amorphous Ga2O3, Ga atom (bonded to 4 O; to 5 O without the defect; 3.38 Å from the defect) at an O vacancy (charge 0; the missing O was bonded to 4 Ga; nearest metals Ga at 1.4 Å, Ga at 2.0 Å, Ga at 2.1 Å, Ga at 2.2 Å and Ga at 3.4 Å)
functional: DFT-r2SCAN
remark: such values missed their lab check; a learned potential made the glass
⁷¹Ga QCC (C_Q): -20.1 MHz
quadrupolar asymmetry parameter η$_{Q}$: 0.64

a-InGaZnO$_{4}$ model prepared by cooling at 3 K/ps, Ga atom (bonded to 5 O; 3.52 Å from the defect) at an O vacancy (charge 0; the missing O was bonded to 3 In and 1 Zn; nearest metals In at 1.4 Å, In at 2.0 Å, In at 2.7 Å, Zn at 2.7 Å and Ga at 3.1 Å)
functional: HSE06 on r²SCAN geometries
remark: such values missed their lab check; a learned potential made the glass; it may ionize in a larger cell; the sign means little, as η is near 1
⁷¹Ga QCC (C_Q): -17.8 MHz

amorphous indium gallium zinc oxide with an atomic ratio of In:Ga:Zn = 4:1:1, Ga atom (bonded to 4 O at 1.83 to 1.88 Å), undefected host, quenched structure no. 1
functional: r²SCAN with semicore states
remark: such values missed their lab check; a learned potential made the glass
⁷¹Ga QCC (C_Q): -14.2 MHz

amorphous indium gallium zinc oxide with an atomic ratio of In:Ga:Zn = 3:1:1, Ga atom (bonded to 4 O at 1.83 to 1.88 Å), undefected host, quenched structure no. 3
functional: HSE06 on r²SCAN geometries
remark: such values missed their lab check; a learned potential made the glass
⁷¹Ga QCC (C_Q): 13.2 MHz